Within LAK on r2SCAN geometries, a Ga atom (bonded to 4 O; 3.16 Å from the defect) (the higher in coupling of 2 such) at an O vacancy with two H 4.2 and 7.2 Å away (charge +2; as one H on metal and a hydroxyl; the missing O was bonded to 3 Ga; the metals nearest to the vacant site are Ga at 1.9 Å, Ga at 2.2 Å, Ga at 2.3 Å, Ga at 3.0 Å and Ga at 3.0 Å) in amorphous In-Ga-O with In:Ga = 1:5 (remark: such values missed their lab check; a learned potential made the glass) is found to have a ⁷¹Ga quadrupole coupling constant (C_Q) of 17.6 MHz.
A Ga atom (bonded to 4 O; 3.54 Å from the defect) at an O vacancy holding one H (charge +1; as H on metal; the missing O was bonded to 3 Ga; nearest metals Ga at 1.6 Å, Ga at 2.8 Å, Ga at 2.9 Å, In at 3.1 Å and Ga at 3.5 Å) in amorphous In-Ga oxide (In:Ga = 1:2) was studied in HSE06 on r2SCAN geometries (remark: such values missed their lab check; a learned potential made the glass; the sign means little, as η is near 1), where its ⁷¹Ga quadrupole coupling constant (C_Q) equals -17.4 MHz.
Within HSE06 on r2SCAN geometries, a Ga atom (bonded to 4 O; 3.50 Å from the defect) at an O vacancy with one H 2.2 Å away (charge -1; as H on metal; the missing O was bonded to 1 Ga and 3 Zn; the metals nearest to the vacant site are Ga at 1.5 Å, Zn at 1.7 Å, Zn at 1.8 Å, Zn at 2.0 Å and Ga at 3.3 Å) in amorphous Ga-Zn oxide (Ga:Zn = 1:1) (remark: such values missed their lab check; a learned potential made the glass; metals trap two of the electrons) is found to have a ⁷¹Ga quadrupole coupling constant (C_Q) of 13.7 MHz.
Within HSE06 on r2SCAN geometries, a Ga atom (bonded to 5 O; 3.76 Å from the defect) at an O vacancy (charge 0; the missing O was bonded to 2 In and 2 Ga; nearest metals In at 1.8 Å, Ga at 1.8 Å, In at 2.1 Å, Ga at 2.3 Å and Ga at 3.7 Å) in amorphous In-Ga-O with In:Ga = 2:1 (remark: such values missed their lab check; a learned potential made the glass; the sign means little, as η is near 1) is found to have a ⁷¹Ga quadrupole coupling constant (C_Q) of 11.3 MHz.
Within LAK on r2SCAN geometries, a Ga atom (bonded to 4 O; 3.13 Å from the defect) at interstitial H (charge +1; as a hydroxyl; nearest metals Zn at 2.3 Å, Ga at 2.4 Å, Ga at 2.9 Å, Zn at 3.0 Å and Ga at 3.1 Å) in amorphous Ga-Zn-O with Ga:Zn = 2:1 (remark: such values missed their lab check; a learned potential made the glass; includes a lasting rearrangement of the glass) is found to have a ⁷¹Ga quadrupole coupling constant (C_Q) of 21.5 MHz.
A Ga atom (neighbours O at 1.84, 1.92, 1.95 and 2.11 Å; H at 1.66 Å; nearest metal Ga at 2.86 Å; 1.66 Å from the defect) at interstitial H (charge -1; as H on metal; nearest metals Ga at 1.7 Å, Zn at 1.9 Å, Ga at 2.5 Å, Ga at 2.6 Å and Ga at 3.2 Å) in In-Ga-Zn oxide (amorphous, 1:4:1 metal atomic ratio) was studied in HSE06 on r2SCAN geometries (remark: such values missed their lab check; a learned potential made the glass; usually not the lowest form at this charge), where its ⁷¹Ga quadrupole coupling constant (C_Q) equals -20.7 MHz and its ηQ equals 0.62.
Within HSE06 on r2SCAN geometries, a Ga atom (bonded to 4 O; 3.98 Å from the defect) at interstitial H (charge -1; as a hydroxyl; nearest metals Zn at 2.5 Å, In at 2.6 Å, In at 2.7 Å, In at 2.7 Å and In at 2.7 Å) in a-InGaZnO₄ cooled at a rate of 3 × 10¹² K/s (remark: such values missed their lab check; a learned potential made the glass; metals trap two of the electrons, and in HSE06 such forms are almost never as stable as charge +1; includes a lasting rearrangement of the glass) is found to have a ⁷¹Ga quadrupole coupling constant (C_Q) of 9.1 MHz.
Within HSE06 on r2SCAN geometries, a Ga atom (bonded to 4 O; 2.43 Å from the defect) at interstitial H (charge +1; as a hydroxyl; nearest metals Ga at 2.2 Å, Ga at 2.4 Å, Zn at 2.5 Å, In at 3.0 Å and In at 3.0 Å) in In-Ga-Zn oxide (amorphous, 3:2:1 metal atomic ratio) (remark: such values missed their lab check; a learned potential made the glass) is found to have a ⁷¹Ga quadrupole coupling constant (C_Q) of 14.6 MHz.
A Ga atom (bonded to 4 O; to 5 O without the defect; 2.63 Å from the defect) at an O vacancy holding one H (charge -1; as H on metal; the missing O was bonded to 3 Ga; nearest metals Ga at 1.4 Å, Ga at 1.5 Å, Ga at 2.6 Å, Ga at 2.8 Å and Ga at 3.4 Å) in glassy Ga₂O₃ was studied in r²SCAN (remark: such values missed their lab check; a learned potential made the glass; the structure isn't a minimum in HSE06; metals trap two of the electrons), where its ⁷¹Ga quadrupole coupling constant (C_Q) equals 46.6 MHz and its ηQ equals 0.36.
A Ga atom (bonded to 4 O; 3.75 Å from the defect) at an O vacancy (charge 0; the missing O was bonded to 3 Ga; nearest metals Ga at 1.6 Å, Ga at 1.6 Å, Ga at 2.9 Å, Zn at 3.7 Å and Ga at 3.7 Å) in amorphous Ga-Zn oxide (Ga:Zn = 5:1) was studied in r²SCAN (remark: such values missed their lab check; a learned potential made the glass), where its ⁷¹Ga quadrupole coupling constant (C_Q) equals 19.4 MHz and its ηQ equals 0.61.
Within LAK on r2SCAN geometries, a Ga atom (bonded to 5 O; 3.28 Å from the defect) at an O vacancy (charge 0; the missing O was bonded to 2 In and 1 Ga; nearest metals Ga at 1.5 Å, In at 2.4 Å, In at 2.5 Å, Zn at 2.9 Å and Ga at 2.9 Å) in amorphous In-Ga-Zn oxide (In:Ga:Zn = 2:3:1) (remark: such values missed their lab check; a learned potential made the glass) is found to have a ⁷¹Ga quadrupole coupling constant (C_Q) of 21.6 MHz.
Within HSE06 on r2SCAN geometries, a Ga atom (bonded to 4 O; 3.64 Å from the defect) at interstitial H (charge -1; as H on metal; nearest metals Ga at 1.6 Å, Zn at 2.9 Å, Zn at 3.1 Å, Ga at 3.2 Å and Zn at 3.4 Å) in amorphous Ga-Zn-O with Ga:Zn = 1:2 (remark: such values missed their lab check; a learned potential made the glass; usually not the lowest form at this charge; the sign means little, as η is near 1) is found to have a ⁷¹Ga quadrupole coupling constant (C_Q) of 16.2 MHz.